Calculated properties

1. HgZnS<sub>2</sub> (space group No. 156): Stillinger-Weber (force field) average volume per atom 22.3 Å³/atom
2. In<sub>4</sub>AsP<sub>3</sub> (space group No. 215), Si dopant on a P site, 1 in 12: PBE (remark: doubtful) substitution energy 1.58 eV
3. (010)-oriented Ag<sub>2</sub>PdO<sub>2</sub> surface (space group No. 71), 6.8 Å film: r2SCAN average nearest-neighbor distance ⟨d<sub>NN</sub>⟩ 2.137 Å, z<sub>max</sub> − z<sub>min</sub> of the slab's atomic positions 4.672 Å, shortest interatomic contact 2.037 Å
4. TiW<sub>2</sub>SnS<sub>8</sub> (space group No. 12): r2SCAN electronic density of states near the Fermi level (within about 0.4 eV) 0.388 states/eV per atom
5. Al<sub>3</sub>PN<sub>2</sub> (space group No. 36): PBE formation enthalpy -1.01 eV per atom
6. (11-20)-oriented Ga<sub>3</sub>Al<sub>2</sub>P<sub>5</sub> surface (space group No. 160), 7.8 Å film: PBE valence band maximum below the vacuum level 5.55 eV
7. CdHgSTe (space group No. 160), Bi dopant on a Te site, 1 in 7: PBEsol (remark: doubtful) net spin magnetic moment per cell 0.245 μB, largest atomic spin magnetic moment 0.040 μB
8. WMoO6 (space group Pmn21): rev-vdW-DF2 directionally averaged hole effective mass (harmonic mean) 1.834 m_0
9. Ti<sub>2</sub>NbN<sub>3</sub> (space group No. 139), Bi dopant on a Nb site, 1 in 5: MACE-MPA-0 (machine-learned potential) substitution energy 6.86 eV
10. MgLaGa (space group No. 157): PBE electronic density of states near the Fermi level (within about 0.4 eV) 0.529 states/eV per atom
11. ZrTi3Si8 (space group C222), neutral Si-on-Ti antisite (site 1 of 2), 24-atom cell: PBE electronic density of states near the Fermi level (within about 0.4 eV) 0.393 states/eV per atom
12. Zr<sub>4</sub>PtPd<sub>3</sub>Ge<sub>4</sub> (space group No. 6): PBE mean Ge–neighbor distance (9 nearest neighbors) 2.726 Å
13. 2H-tantalum disulfide (space group No. 194), two-dimensional structure, 3 layers: PBE+D3(BJ) average nearest-neighbor distance ⟨d<sub>NN</sub>⟩ 2.469 Å, out-of-plane distance between the outermost atoms 14.91 Å, average interlayer distance d 5.879 Å
14. SnGeSi2O8 (space group P1): SevenNet-0 (machine-learned potential) G<sub>VRH</sub> 22.94 GPa, VRH-averaged elastic modulus E 57.34 GPa, frequency of the highest optical mode at Γ in the computed cell 1019 cm^-1, mixing enthalpy with respect to C2 GeSiO<sub>4</sub> and C2 SnSiO<sub>4</sub> -1.417 meV atom⁻¹, Poisson's ratio (Hill) 0.249, longitudinal acoustic velocity (polycrystalline average) 4.843 km/s
15. HfZrTi<sub>2</sub>N<sub>4</sub> (space group No. 139): PBEsol cell parameter a 4.395 Å, lattice parameter c 8.762 Å, ρ<sub>calc</sub> 8.270 g cm⁻³, average nearest-neighbor distance ⟨d<sub>NN</sub>⟩ 2.183 Å, shortest interatomic contact 2.167 Å
16. (11-20)-oriented Y<sub>3</sub>AlN<sub>4</sub> surface (space group No. 166), 6.7 Å film: PBEsol average nearest-neighbor distance ⟨d<sub>NN</sub>⟩ 2.087 Å, z<sub>max</sub> − z<sub>min</sub> of the slab's atomic positions 5.165 Å, shortest interatomic contact 1.849 Å
17. magnesium metavanadate (MgV<sub>2</sub>O<sub>6</sub>) (space group No. 12), (110) facet, 13.0 Å film: LDA+U E<sub>vac</sub> − E<sub>CBM</sub> 5.16 eV
18. Mn3Si (space group Fm-3m), neutral Mn vacancy (next to 8 Mn), 32-atom cell, Mn-rich: MACE-MPA-0 (machine-learned potential) energy of formation 1.55 eV
19. (110)-oriented Ru<sub>2</sub>PtNi surface (space group No. 99), 9.5 Å film: WC (remark: doubtful: it includes the strain energy of another functional's geometry) surface energy per unit area 2.85 J m-2
20. ScGa (space group Pm-3m), (110) surface, 14.2 Å film: LDA electron work function 4.04 eV
21. α-calcium hydride, neutral Ca monovacancy, 24-atom cell: HSE06@PBE calculated largest spacing between adjacent energy levels near the Fermi level 3.518 eV, calculated occupied-unoccupied gap 3.518 eV
22. (110)-oriented TaRu<sub>2</sub>Al surface (space group No. 123), 8.7 Å film: PBEsol surface energy per unit area 2.67 J m-2
23. stishovite (silica) (space group No. 136), (100) facet, 10.5 Å film: PBEsol E<sub>vac</sub> − E<sub>CBM</sub> 4.03 eV; vs experiment: SiO2 (amorphous): electron affinity = 0.9 eV (298 K)
24. InSb2Se4Br (space group C2/m), sheet, 2 layers: MACE-MPA-0+D3(BJ) (machine-learned potential) cleaving energy 0.47 J m-2